{"compound": "Mn2OSe", "space_group": "P-4m2", "method": "r2SCAN", "decomposition energy ΔEd (compound minus competing phases) [meV/atom]": 43}